Computed values

amorphous indium gallium zinc oxide with an atomic ratio of In:Ga:Zn = 2:1:1, In atom (bonded to 5 O; 3.51 Å from the defect) at an O vacancy holding one H (charge -1; as H on metal; the missing O was bonded to 4 In; nearest metals In at 1.9 Å, In at 2.4 Å, In at 2.7 Å, In at 2.9 Å and In at 3.5 Å) by HSE06 on r2SCAN geometries (remark: such values missed their lab check, which had only other elements; a learned potential made the glass; it may ionize in a larger cell; metals trap two of the electrons, and in HSE06 such forms are almost never as stable as charge +1) → ¹¹⁵In NQCC (C_Q) 219 MHz
reaction Mo(Cp)* → Mo(cyclo[CCHCHCHCH])* + H* on Mo(110) by rev-vdW-DF2 (remark: the barrier may be too low, as DFT didn't follow the whole path) → carbon-hydrogen distance in the activated complex (bond being broken) 1.82 Å, imaginary frequency of the transition state (magnitude, rigid slab) 599 1/cm, net atomic Bader charges summed over the adsorbate in the transition state -0.92 e, ZPVE correction to the forward barrier height -0.15 eV
TiN(111), with a full layer of O in the places of the next N, after adsorbing 6.5 F per nm², reaction HF(g) → F(surface) + 1/2 H2(g), 0.93 nm² cell by rev-vdW-DF2//r2SCAN+rVV10 (remark: not checked against measurements; a rebuilt layer, which a real surface needn't reach) → integral reaction energy at this coverage, averaged from zero coverage -0.81 eV
an N vacancy near the interface of Si2N2O on Si(001), 2.6 Å into the amorphous Si2N2O from interface 2, at a site bonded to 3 Si by HSE06 hybrid DFT (remark: one site in one model; shallow levels aren't counted; the defect moves or rebonds away from this site; a lower state of another sort isn't counted) → stable defect charge at E$_F$ − E$_V$ = 0, with E$_V$ that of Si 1 e, stable charge state with the Fermi level at the conduction band minimum of Si 0.00 e
2H-molybdenum ditelluride [#194], ruthenium substituting for molybdenum (Ru$_\text{Mo}$) by HSE06 hybrid DFT → d$_{NN}$(Ru–Te) at q = +1 2.60 Å, Ru displacement from the ideal lattice site, charge state +1 0.22 Å, d$_{NN}$(Ru–Te) at q = 0 2.57 Å, Ru displacement from the ideal lattice site, charge state 0 0.34 Å, d$_{NN}$(Ru–Te) at q = -1 2.58 Å, Ru displacement from the ideal lattice site, charge state -1 0.36 Å
amorphous InGaZnO4 of low density (5.53 g/cm³), O atom (bonded to 1 In, 1 Ga and 2 Zn at 1.87 to 2.14 Å), defect-free, quenched sample 8 by r2SCAN meta-GGA (remark: such values missed their lab check; a learned potential made the glass) → nuclear quadrupole coupling constant C_Q of ¹⁷O 3.17 MHz, electric field gradient asymmetry parameter 0.28
B4 zinc oxide, lanthanum substituting for zinc (La$_\text{Zn}$), in the q = +1 charge state by r2SCAN meta-GGA → La displacement from the ideal lattice site 0.05 Å
Pca2_1 HfO$_2$ (111) slab in vacuum (5 cation layers), P ∥ c, 2 H$_2$O(ads) per face and 1 H⁺ transferred (+ face → − face) per 45 Å² cell by PBEsol on r2SCAN+rVV10 geometries (remark: not checked against measurements) → specific surface energy (mean of both faces, relative to the crystal and free H2O at 0 K) 0.30 J/m², E − E$_{ref}$ (ref.: bulk monoclinic P21/c with isolated H$_2$O at 0 K) 144.3 meV per cation, E(parent bulk) − E(monoclinic P21/c bulk) 60.0 meV per cation, H$_2$O adsorption energy per cell relative to the bare film (negative = favorable) -6.287 eV
bilayer of MoSSe (S-Mo-Se from the bottom) on MoSe2 in AbA AcA stacking, sites labeled bottom to top, uppercase for anions and lowercase for cations, strained to the same lattice parameter by optB86b-vdW (remark: not checked against measurements) → electrostatic potential jump from the vacuum below to the vacuum above 673.6 mV
Nb2AlC MAX phase [P63/mmc], (10-11) top surface, current in that plane and perpendicular to [-12-10], single crystal with fully diffuse surfaces by r2SCAN + a Boltzmann size-effect model (remark: not checked against measurements; its bulk resistivity comes from a calculation that missed its lab check) → thin-film resistivity at 295 K and 5 nm thickness 102 micro-ohm cm, thin-film resistivity at 295 K and 10 nm thickness 80.7 micro-ohm cm, thin-film resistivity at 295 K and 20 nm thickness 68.8 micro-ohm cm
F replacing O in amorphous HfO$_2$ between ruthenium (0001) electrodes, 3.0 Å from the electrode's outer plane at interface 1, in the amorphous HfO2, at a site bonded to 3 Hf + 1 Ru, 10.5×10¹³ per cm² by r2SCAN meta-GGA (remark: one site in one model; the defect moves or rebonds away from this site; includes another atom's leaving its site) → defect-induced gain in Bader electrons of the electrode 0.33, distance from the F atom to its nearest bonded neighbour, Hf 2.09 Å, fluorine Bader charge -0.81 e
reaction NO* → N* + O* on Ni/Si-terminated NiSi(010) (axes b < a < c) by optB88-vdW//rev-vdW-DF2 (remark: not checked against measurements) → ΔE$_r$ (each adsorbed species calculated separately) -3.10 eV
gaseous Ti(vinyl)Cl3⁻, doublet, anion of: trichloro(vinyl)titanium by ωB97X-D3(BJ) → Ti(center)–C(ligand) distance 2.089 Å, minimum center–ligand bond length r(Ti–Cl) 2.292 Å, longest Ti–Cl distance from the central atom to a ligand 2.301 Å, min ∠C-Ti-Cl 103 °, largest C–Ti–Cl bond angle 108 °, smallest Cl–Ti–Cl bond angle 107 °
strontium-doped tetragonal Hf$_{0.75}$Zr$_{0.25}$O$_2$ (space group P42/nmc) with Sr on 6.25% of its cation sites and compensating vacancies on 3.12% of its O sites, fully relaxed, single Hf$_{23}$Zr$_7$Sr$_2$O$_{62}$ SQS by r2SCAN meta-GGA (remark: not checked against measurements; the tetragonal cell is distorted, and is tetragonal only on average) → average high-frequency dielectric constant ε$_∞$ 4.68
wurtzite Zn$_{0.67}$Mg$_{0.33}$O containing 8.33 at.% beryllium relative to total cations, fully relaxed, single Zn$_{28}$Mg$_{16}$Be$_4$O$_{48}$ SQS by r2SCAN+rVV10 → mean Bader net atomic charge on zinc 1.27 e, mean Bader net atomic charge on magnesium 1.73 e, mean Bader net atomic charge on beryllium 1.77 e, mean Bader net atomic charge on oxygen -1.47 e
fluorine-doped silicate glass (SiOF) with 7 at% F (Si$_{36}$F$_8$O$_{68}$ supercell), one Cl2 molecule, transition state at the bottleneck of one cell, ring of 11 Si and 11 O atoms, centered 1.98 Å from the nearest atom of the unperturbed glass, shortest contact Cl–F 2.76 Å by r2SCAN+rVV10 (remark: the glass is a bond-switching model) → total Bader charge of the molecule 0.03 e, intramolecular bond length 1.974 Å, maximum host-atom displacement 1.64 Å, glass strain energy 1.02 eV